Calculated properties

beta-Si3N4 (P63/m), Y on Si's site, charge +1, spin 1, about Cs symmetry, nucleus: Si with 4 N at 1.70 to 1.78 Å, 1.78 Å from the atom with the most spin / DD-PBE0 on HSE06 geometries / N↑ − N↓ in the atom's Voronoi cell: -0.003 electrons
c-Si, Os interstitial, charge +1, spin 1/2, about D2d symmetry, nucleus: Si with 4 Si at 2.33 to 2.36 Å, 4.79 Å from the atom with the most spin, mean of 4 alike / r²SCAN on HSE06 geometries (remark: sensitive to the k-mesh) / N↑ − N↓ in the atom's Voronoi cell: 0.001 electrons
monoclinic HfO2 (P21/c), N on O's site next to interstitial F, charge -1, spin 1/2, on the O site with 3 Hf at a mean 2.08 Å, about C1 symmetry, nucleus: Hf with 6 O at 2.04 to 2.27 Å and 1 N at 2.15 Å, 2.15 Å from the atom with the most spin / HSE06 (remark: this charge is never the stable one) / N↑ − N↓ in the atom's Voronoi cell: -0.007 electrons / s-orbital spin population in the atom's PAW sphere: -0.001 electrons / integrated p spin density inside the atomic PAW sphere: -0.001 electrons / atomic d spin population ρd (PAW sphere): -0.010 electrons
4H-SiC (P6_3mc, hexagonal), defect pair of a C-site vacancy and an As-on-Si substitution, 4H polytype, charge 0, spin 1/2, on the hexagonal site of Si and the quasi-cubic site of C, about Cs symmetry, nucleus: Si with 3 C at 1.88 Å, with the most spin / r²SCAN on HSE06 geometries / N↑ − N↓ in the atom's Voronoi cell: 0.408 electrons
alpha-quartz GeO2 (P3121), B on Ge's site, charge 0, spin 1/2, about C1 symmetry, nucleus: Ge with 4 O at 1.73 to 1.78 Å, 1.78 Å from the atom with the most spin / HSE06 / N↑ − N↓ in the atom's Voronoi cell: -0.006 electrons / s-orbital spin population in the atom's PAW sphere: -0.007 electrons / integrated p spin density inside the atomic PAW sphere: -0.014 electrons / atomic d spin population ρd (PAW sphere): 0.007 electrons
zinc-blende SiGe (F-43m), vacancy of Si next to interstitial H, an ordered alloy, charge -2, spin 1/2, about Cs symmetry, nucleus: Si with 4 Ge at 2.40 to 2.43 Å, 4.47 Å from the atom with the most spin, mean of 2 alike / PBEsol on HSE06 geometries / N↑ − N↓ in the atom's Voronoi cell: 0.011 electrons
zircon-type HfSiO4, defect pair of a H interstitial and a N-on-O substitution, charge -1, spin 1/2, about C1 symmetry, nucleus: O with 1 Si at 1.61 Å and 2 Hf at 2.18 to 2.19 Å, 2.19 Å from the atom with the most spin / r²SCAN on HSE06 geometries (remark: this charge is never the stable one) / N↑ − N↓ in the atom's Voronoi cell: 0.033 electrons
alpha-quartz SiO2, defect pair of a P-on-Si substitution and a N-on-O substitution, charge -1, spin 1/2, about C1 symmetry, nucleus: Si with 4 O at 1.61 to 1.62 Å, 3.03 Å from the atom with the most spin / r²SCAN on HSE06 geometries (remark: this charge is never the stable one) / N↑ − N↓ in the atom's Voronoi cell: 0.006 electrons
InGaZnO4 (P2/m), N on O's site next to Si on Ga's site, Ga and Zn ordered in rows, charge +1, spin 1/2, on the O site with 2 Ga and 2 Zn at a mean 2.03 Å, about C1 symmetry, nucleus: Si with 3 O at 1.64 to 1.69 Å and 1 N at 1.76 Å, part of the defect, 1.76 Å from the atom with the most spin / DD-PBE0 on HSE06 geometries / N↑ − N↓ in the atom's Voronoi cell: -0.004 electrons
sinoite (Si2N2O), Si-site vacancy, charge +1, spin 1/2, about C1 symmetry, nucleus: Si with 1 O at 1.62 Å and 3 N at 1.72 to 1.73 Å, 3.42 Å from the atom with the most spin / HSE06 (remark: the state is in doubt) / N↑ − N↓ in the atom's Voronoi cell: 0.001 electrons / s-orbital spin population in the atom's PAW sphere: -0.001 electrons / integrated p spin density inside the atomic PAW sphere: -0.001 electrons / atomic d spin population ρd (PAW sphere): 0.002 electrons
C (Fd-3m, cubic), substitutional N dopant, charge 0, spin 1/2, about C3v symmetry, nucleus: C with 4 C at 1.48 to 1.54 Å, 1.48 Å from the atom with the most spin, mean of 3 alike / r²SCAN on HSE06 geometries / N↑ − N↓ in the atom's Voronoi cell: -0.007 electrons